HfPt2 (Fmmm) by WC => density of states within about 0.4 eV of the Fermi energy 0.647 states/eV per atom
Hf7ZrO4 (Cm) by GGA-PBEsol => density of states within about 0.4 eV of the Fermi energy 0.386 states/eV per atom, G_VRH 114.7 GPa, VRH Young's modulus 284.1 GPa, Γ-point frequency of the computational cell's topmost phonon branch 453.1 cm-1, energy relative to the composition-weighted average of Zr2O and Hf2O in their Pnnm forms 0.569 meV per atom, νH 0.239
elemental phosphorus (P-3m1) by HSE06+D3(BJ) (remark: doubtful: it relaxed to a cell whose proportions differ from the given one's by over 8%) => density of states within about 0.4 eV of the Fermi energy 0.139 states/eV per atom
Ti8ZnPt3 (C2/m) by r²SCAN => density of states within about 0.4 eV of the Fermi energy 0.677 states/eV per atom, Γ-point frequency of the computational cell's topmost phonon branch 328.3 cm-1, energy relative to the composition-weighted average of Ti2Pt and Ti2Zn in their I4/mmm forms -0.700 meV per atom
Hf3STe5 (R3) by rVV10 => density of states within about 0.4 eV of the Fermi energy 0.250 states/eV per atom
WNi3 (R-3m) by AM05 => density of states within about 0.4 eV of the Fermi energy 1.506 states/eV per atom, spin polarization ratio near the Fermi energy 19.71 %, highest spin magnetic moment among all atomic sites 0.583 μ_B
ordered Ge0.5Si5.5C (R3m), uniaxial strain ε = -0.8% along [0001] by r²SCAN+rVV10 => density of states within about 0.4 eV of the Fermi energy 0.079 states/eV per atom, E_strain 0.822 meV per atom, uniaxial tensile stress (negative in compression) -1.952 GPa
ordered PtNiGe0.5Si0.5 (P4mm) by r²SCAN => density of states within about 0.4 eV of the Fermi energy 0.180 states/eV per atom